Calculated properties

| compound | space group | system | method | remark | energy relative to the Cm order with 50% unlike pairs [meV/atom] |
|---|---|---|---|---|---|
| Ag2CdGeSeTe3 | Ama2 | - | r2SCAN | - | 5.442 |
| BaMg2AsBi | Cm | Cm site ordering, fraction of unlike pairs = 61% | HSE12 | doubtful: it includes the strain energy of another functional's geometry | -9.460 |
| ordered InTe0.25Se0.25S0.5 | P1 | - | PBEsol+D3(BJ) | doubtful: it includes the strain energy of another functional's geometry | -2.491 |
| Si2GeC3 | Cm | - | GFN1-xTB (tight binding) | doubtful: it includes the strain energy of another functional's geometry | 11.41 |
| Ag2CdSiSeTe3 | Aem2 | Cm site ordering, fraction of unlike pairs = 42% | PBEsol | - | 0.883 |
| Li3AsSSe3 | Cm | - | r2SCAN | doubtful: a label or description may not fit the structure that was computed | -0.120 |
| Cu2ZnSiS3Te | Cc | - | PBEsol | - | 22.70 |